Calculated properties

- bare W(110) versus amorphous SiO2 with 4.1 OH per nm², initial uptake of (cyclopentadienyl)tris(dimethylamido)hafnium after the inhibitor aniline (100 Pa; a full layer wherever it stays), precursor at 10 Pa: transition-state theory on r2SCAN+rVV10 (no better than guessing on published processes) (remark: this method missed its lab check on sticking probabilities; first steps on ideal surfaces, not a film's selectivity; one patch of a glass that a learned potential made; the slab has a lower form; this approach missed its lab check on selectivity; uptake on W(110) is rough) log10 of the uptake selectivity for W(110) over SiO₂ (ratio of rates) at 150 °C -3.9, log10 of the uptake selectivity for W(110) over SiO₂ (ratio of rates) at 250 °C -5.3, log10 of the uptake selectivity for W(110) over SiO₂ (ratio of rates) at 350 °C -6.2